Calculated properties

Formula  System  Functional  Remark  Intrinsic coercive field from the maximum slope of the switching path, forward [MV/cm]  E_c,int from the path's maximum slope, backward direction [MV/cm]
polar orthorhombic (Pca21) HfO2 with Sc on 12.5% of the cation sites and compensating vacancies on 3.12% of the O sites  (111) film at 0% biaxial strain, one quasi-random Hf28Sc4O62 cell, uniform polarization reversal with the polar and spacer layers swapping roles  r²SCAN  the same calculation in r2SCAN+rVV10 missed its lab check; real films switch at far lower fields  11.0  11.5
polar Pca2₁ phase of HfO2 with 6.25 cat.% Ca and compensating vacancies on 3.12% of O sites  (111) film at +2% biaxial strain, one quasi-random Hf30Ca2O62 cell, uniform polarization reversal with the polar and spacer layers swapping roles  r²SCAN  the same calculation in r2SCAN+rVV10 missed its lab check; real films switch at far lower fields  7.5  5.5
polar orthorhombic (Pca21) HfO2 with La on 6.25% of the cation sites and compensating vacancies on 1.56% of the O sites  (111) film at -1% biaxial strain, one quasi-random Hf30La2O63 cell, uniform polarization reversal with oxygen crossing the cation planes, through Pbcm  r2SCAN+rVV10  this method missed its lab check; real films switch at far lower fields  17.1  16.8
polar Pca2₁ phase of HfO2 with 6.25 cat.% Er and compensating vacancies on 1.56% of O sites  (111) film at +2% biaxial strain, one quasi-random Hf30Er2O63 cell, uniform polarization reversal with oxygen crossing the cation planes, through Pbcm  PBEsol  the same calculation in r2SCAN+rVV10 missed its lab check; real films switch at far lower fields  20.4  19.3
Ca,Nb-codoped polar orthorhombic HfO2 (Pca2₁) with 3.12% Ca and 6.25% Nb on the cation sites  stress-free, one quasi-random Hf29Nb2CaO64 cell, uniform polarization reversal through the tetragonal structure  r²SCAN  the same calculation in r2SCAN+rVV10 missed its lab check; real films switch at far lower fields  15.4  15.2
polar Pca2₁ phase of ZrO2 with 3.12 cat.% Be and compensating vacancies on 1.56% of O sites  (111) film at -2% biaxial strain, one quasi-random Zr31BeO63 cell, uniform polarization reversal with oxygen crossing the cation planes, through Pbcm  r²SCAN  the same calculation in r2SCAN+rVV10 missed its lab check; real films switch at far lower fields  20.2  12.8
wurtzite ZnO alloyed with Cd at 8.33% of the cation sites  (0001) film at +3% biaxial strain, one quasi-random Zn44Cd4O48 cell, uniform polarization reversal through the layered hexagonal structure  LDA  the same calculation in r2SCAN+rVV10 missed its lab check; real films switch at far lower fields  16.4  16.4
polar orthorhombic (Pca21) ZrO2 with Y on 3.12% of the cation sites and V on 3.12% of the cation sites  stress-free, one quasi-random Zr30YVO64 cell, uniform polarization reversal through the tetragonal structure  r2SCAN+rVV10  this method missed its lab check; real films switch at far lower fields  8.0  7.9